DFT results

In2BAlN4 (I-4, no. 82) by r2SCAN -> volume 11.2 Å³/atom
zincite (ZnO), -1.5% uniaxial strain parallel to [11-20] by GLLB-SC -> calculated smallest direct gap 2.291 eV [observed: unstrained ZnO (P63mc): band gap = 3.25 eV (direct)]
PbO (Pmn21, no. 31), under biaxial strain of +0.75% in the (010) plane by LDA (remark: doubtful) -> energy relative to the unstrained cell 0.961 meV/atom, mean in-plane stress, positive in tension 1.196 GPa
ordered WS1.5Te0.5 (P-3m1, no. 164), 5% unlike-species pairs, P3m1 ordering by LDA -> energy relative to the P3m1 order with 20% unlike pairs 4.954 meV/atom